NaNbS2 (P63/mmc, #194); r2SCAN+rVV10; formation energy: -1.4 eV per atom
Si2SeS3 (Cm); r2SCANh; formation energy: -0.7 eV per atom
SrAu2O2 (I41/amd, #141); r2SCAN; formation energy: -1.2 eV per atom
K3Nb3O6(BO3)2 (P31m); HSE06; formation energy: -2.6 eV per atom
Mg3CrN4 (I-42m); r2SCAN; formation energy: -0.8 eV per atom
Cs2ZnSn (I4/m, #87); r2SCAN; formation energy: -0.2 eV per atom
Ca3LaMn3O9 (P1, #1); r2SCAN+U; formation energy: -2.7 eV per atom
Mo5Sb4 (I4/m, #87); r2SCAN; formation energy: 0.1 eV per atom
NaOH (Amm2); r2SCAN+D3; formation energy: -1.4 eV per atom [expt.: NaOH (rhombic, Cmcm): formation enthalpy -425 kJ/mol (298 K)]
V2CrC2 (Cmcm); r2SCAN; formation energy: -0.4 eV per atom
SrNbF7 (P21/m, #11); r2SCAN; formation energy: -3.7 eV per atom
ZrP2S6 (P42/m, #84); r2SCAN+D4; formation energy: -0.8 eV per atom